Calculated properties

1. Al$_3$Ta$_2$Ti$_3$ (Immm): DFT-r2SCAN resistivity–mean free path product along the worst axis 26.2 ×10⁻¹⁶ Ω m²
2. Zn$_3$CuLa (P6$_3$/mmc): DFT-r2SCAN resistivity–mean free path product along the worst axis 19.6 ×10⁻¹⁶ Ω m²
3. GaPtSrBa (R3m): r2SCAN+rVV10 resistivity–mean free path product along the worst axis 30.1 ×10⁻¹⁶ Ω m², spin polarization P of the electric current -8 %
4. AlMo$_4$V$_5$ (P4/mmm): DFT-r2SCAN resistivity–mean free path product along the worst axis 45.5 ×10⁻¹⁶ Ω m²
5. PtFeSc$_2$C (P4/mmm): DFT-r2SCAN resistivity–mean free path product along the worst axis 15.6 ×10⁻¹⁶ Ω m²
6. InTiZrHf (P4/nmm): DFT-r2SCAN resistivity–mean free path product along the worst axis 58.0 ×10⁻¹⁶ Ω m²
7. Ag$_3$LiCl$_6$ (Cmmm): DFT-r2SCAN resistivity–mean free path product along the worst axis 261 ×10⁻¹⁶ Ω m²
8. Ag$_{12}$La (I4/mmm): DFT-r2SCAN resistivity–mean free path product along the worst axis 26.1 ×10⁻¹⁶ Ω m²
9. In$_2$Eu$_5$Sb$_6$ (Pbam): r2SCAN+rVV10 resistivity–mean free path product along the worst axis 389 ×10⁻¹⁶ Ω m², spin polarization P of the electric current -10 %
10. In$_8$Ag$_2$Cu$_3$ (Cmmm): DFT-r2SCAN resistivity–mean free path product along the worst axis 13.5 ×10⁻¹⁶ Ω m²
11. In$_4$RuLa (Pmma): DFT-r2SCAN resistivity–mean free path product along the worst axis 32.5 ×10⁻¹⁶ Ω m²
12. NiNbY (Pmmn): DFT-r2SCAN resistivity–mean free path product along the worst axis 47.2 ×10⁻¹⁶ Ω m²
13. ZnNi$_2$Co (Cmmm): DFT-r2SCAN resistivity–mean free path product along the worst axis 10.6 ×10⁻¹⁶ Ω m², spin polarization P of the electric current 43 %
14. Ca4AuSn8 (Pmm2): DFT-r2SCAN resistivity–mean free path product along the worst axis 45.1 ×10⁻¹⁶ Ω m²
15. Pd$_2$La$_2$Se (R$\bar{3}$m): r2SCAN+rVV10 resistivity–mean free path product along the worst axis 225 ×10⁻¹⁶ Ω m²
16. Ag$_2$Pd$_4$Sr (I4/mmm): DFT-r2SCAN resistivity–mean free path product along the worst axis 23.0 ×10⁻¹⁶ Ω m²
17. AlGa$_4$Zn$_3$La$_2$ (P$\bar{4}$m2): DFT-r2SCAN resistivity–mean free path product along the worst axis 46.4 ×10⁻¹⁶ Ω m²
18. Ga$_3$RhNi$_2$Hf$_3$ (P$\bar{6}$2m): DFT-r2SCAN resistivity–mean free path product along the worst axis 111 ×10⁻¹⁶ Ω m²
19. RhCoSi (Cmcm): DFT-r2SCAN resistivity–mean free path product along the worst axis 26.4 ×10⁻¹⁶ Ω m²
20. La4Pd12P (I4mm): DFT-r2SCAN resistivity–mean free path product along the worst axis 31.1 ×10⁻¹⁶ Ω m²
21. La$_3$GeSb (Cmcm): r2SCAN+rVV10 resistivity–mean free path product along the worst axis 40.2 ×10⁻¹⁶ Ω m², spin polarization P of the electric current 17 %
22. Pt$_3$Rh$_3$Ta$_2$ (Pmmm): DFT-r2SCAN resistivity–mean free path product along the worst axis 20.6 ×10⁻¹⁶ Ω m²
23. GaZnCuNi (P4mm): DFT-r2SCAN resistivity–mean free path product along the worst axis 8.23 ×10⁻¹⁶ Ω m²
24. Ni$_3$Mg$_5$ (C2/c): DFT-r2SCAN resistivity–mean free path product along the worst axis 18.3 ×10⁻¹⁶ Ω m²